According to RPBE, Ru at the Σ5 [001] symmetric tilt grain boundary with (210) boundary plane in fcc Ir (solute concentration per unit boundary area: 1.21 nm⁻²) (remark: the same calculation in r2SCAN missed its lab check; the solute's site lies off the boundary plane) has a min. E_seg, E(most stable segregation site) − E(most stable site in bulk Ir) of -0.01 eV.